Calculated properties

Crystal & Space group & System & Functional & Result \\
\hline
ZrGeTeSe3 & Cmc2_1, No. 36 & - & r2SCAN+rVV10 shifted to the HSE06 gap & refractive index in the long-wavelength limit 3.33; electronic dielectric constant 11.1; refractive index n (λ = 589 nm) 3.30; static electronic birefringence 0.499; birefringence at 589 nm 1.078; absorption threshold for vertical transitions at α = 1 μm⁻¹ 1.21 eV \\
Sr2RhSi & R3m, No. 160 & - & r2SCAN+rVV10 & interband imaginary permittivity ε″ at 3 eV 4.6; interband imaginary permittivity ε″ at 5 eV 3.1 \\
PoS2 & C2/m, No. 12 & - & r2SCAN+rVV10 & ΔE_f 0.00 eV/atom \\
CaMg2Au2Al2 & R-3m & - & r²SCAN & interband imaginary permittivity ε″ at 3 eV 11; interband imaginary permittivity ε″ at 5 eV 5.8 \\
Tl3MnSb2Se6 & C2/m, No. 12 & - & HSE & calculated E_g 0.00 eV \\
PrAgAl2 & R-3m & - & r²SCAN & interband ε_2 averaged over 800–2500 nm 34 \\
Ca2Rh3PtSn4 & P-4m2, No. 115 & - & r²SCAN & incompressibility 105 GPa \\
CaPd5Si & P4/mmm, No. 123 & - & r²SCAN & Pd 4d PDOS per atom integrated over occupied states 9.4; occupied Pd 4d band center relative to the Fermi level -2.64 eV; Si 3p PDOS per atom integrated over occupied states 2.7; occupied Si 3p band center relative to the Fermi level -4.03 eV \\
potassium tetrafluorochlorate & I4/mcm, No. 140 & - & r²SCAN & m*_DOS (electrons) 1.8 mₑ; 300 K effective density of conduction-band states N_C 5.9e+19 per cm³; splitting between the lowest and second-lowest conduction bands 0.24 eV; density of states effective mass of holes 39 mₑ; VB effective density of states at 300 K 6.1e+21 per cm³; energy separation between the two highest valence bands 0.00 eV \\
V6WRe & P4/mmm, No. 123 & - & r²SCAN & net spin moment 0.00 μB per atom \\
NaPdAlF6 & P-31c, No. 163 & - & r²SCAN & average on-site plus induced spin moment μ_s per Pd 2 Bohr magnetons \\
GdSb2 & Cmce, No. 64 & Sb-121 Mossbauer data & r2SCAN+rVV10 & mean isomer shift δ with respect to InSb -0.44 mm/s \\
Cs3Rb2OsO6 & C2/m & - & r2SCAN shifted to the HSE06 gap & refractive index in the long-wavelength limit 2.25; electronic dielectric constant 5.07; refractive index n (λ = 589 nm) 1.86; static electronic birefringence 0.190; birefringence at 589 nm 0.366; absorption threshold for vertical transitions at α = 1 μm⁻¹ 1.38 eV \\
La3ScIr8 & R3m, No. 160 & - & r²SCAN & L* value 84; a* 3; b* 2; colour coordinate C* (CIELAB) 4 \\
Sr4Bi2Sb & I-42d, No. 122 & - & r2SCAN+rVV10 & Sb 5p PDOS per atom integrated over occupied states 4.8; occupied Sb 5p band center relative to the Fermi level -1.08 eV \\
CePt2B & P6_222, No. 180 & - & r²SCAN & ΔE_f -0.98 eV/atom \\
Y2CoCu & Amm2, No. 38 & - & r²SCAN & unscreened intraband plasma energy 3.56 eV; smallest eigenvalue of the unscreened plasma frequency tensor 2.76 eV; lowest volume plasmon energy E_p 6.36 eV; −ε_1/ε_2 at 633 nm 0.13; solar absorptance at zero transmittance 41 %; visible transmittance T_vis at a film thickness of 10 nm 26 % \\
LiAgPuCl6 & P-31c & - & r2SCAN+rVV10 & ΔE_f -1.81 eV/atom \\
C4H5CdN2O4P & P21/c & - & r2SCAN+rVV10 & ⟨V_Bader⟩(Cd) 14.7 Å^3; ⟨V_Bader⟩(C) 10.2 Å^3; ⟨V_Bader⟩(P) 3.3 Å^3; ⟨V_Bader⟩(O) 17.2 Å^3; ⟨V_Bader⟩(N) 14.7 Å^3; ⟨V_Bader⟩(H) 4.5 Å^3 \\
Y3AlO6 & R-3 & - & r2SCAN shifted to the HSE06 gap & absorption threshold for vertical transitions at α = 1 μm⁻¹ 6.64 eV; calculated absorption onset relative to the band gap 0.27 eV; absorption threshold for vertical transitions at α = 10 μm⁻¹ 6.78 eV; 589 nm absorption coefficient due to k-conserving transitions 0.00 per μm; ideal solar cell efficiency η (thickness L = 0.5 μm, direct absorption) 0.0 % \\
PoCl3F & C2/m & - & r2SCAN shifted to the HSE06 gap+SOC & index of refraction at 30° to the a-axis for a wavelength of 589 nm 2.03; refractive index at 589 nm at 56° to the c axis 2.11; real part of the refractive index for E ∥ b at 589 nm 2.52 \\
FrNiPdF5 & Imma, No. 74 & - & r2SCAN+U & average on-site plus induced spin moment μ_s per Ni 2 Bohr magnetons \\
Zr2Ir2In & P4/mbm, No. 127 & - & r²SCAN & mean Bader charge on zirconium atoms 1.71 e; mean Bader charge on iridium atoms -1.71 e; mean Bader charge on indium atoms 0.01 e \\
Sr3B6O11(OH)2 & P-1, No. 2 & - & HSE & calculated minimum direct band gap 6.93 eV; bandgap calculated with spin–orbit coupling (SOC) 6.93 eV \\
Y2NS & R-3m, No. 166 & - & r²SCAN & mean atomic volume 17.7 Å³/atom \\
Ca2Fe2O7 & Imma, No. 74 & - & HSE & largest absolute integrated magnetization in any Fe atomic sphere 2.80 Bohr magnetons \\
Ni2CuAl3 & P4/mmm, No. 123 & - & r²SCAN & Ni 3d projected DOS at the Fermi level (states/eV per Ni atom) 0.40; Cu 3d projected DOS at the Fermi level (states/eV per Cu atom) 0.053; Al 3p projected DOS at the Fermi level (states/eV per Al atom) 0.22 \\
gadolinium oxyselenide & P-3m1, No. 164 & - & r2SCAN shifted to the HSE06 gap & absorption threshold for vertical transitions at α = 1 μm⁻¹ 3.87 eV; calculated absorption onset relative to the band gap 0.67 eV; absorption threshold for vertical transitions at α = 10 μm⁻¹ 4.33 eV; 589 nm absorption coefficient due to k-conserving transitions 0.00 per μm; ideal solar cell efficiency η (thickness L = 0.5 μm, direct absorption) 0.3 % \\
K2MnIn2O6 & C2/m, No. 12 & - & r2SCAN+U & In 5p PDOS per atom integrated over occupied states 0.7; mean energy of the filled indium 5p states measured from the valence band edge -2.79 eV; O 2p PDOS per atom integrated over occupied states 5.0; mean energy of the filled oxygen 2p states measured from the valence band edge -1.86 eV \\
Ca4Al2N & I4_1/amd, No. 141 & - & r²SCAN & intraband plasma frequency 2.47 eV; RMS Fermi velocity 4.61 ×10⁵ m/s; ρλ 38.6 ×10⁻¹⁶ Ω m²; minimum plasma frequency 1.67 eV; ħω_p (max) 2.78 eV; figure of merit ρλ along the optimal transport axis 29.4 ×10⁻¹⁶ Ω m² \\
(CS2)(S12) & R-3m & - & r2SCAN+rVV10 & m_e* 0.69 mₑ \\
PbAc2I2 & R-3m & - & r2SCAN+rVV10 & unsigned quadrupole coupling constant (QCC) of I 61.7 MHz; highest zero-field quadrupole resonance frequency of the I nuclei 18.5 MHz \\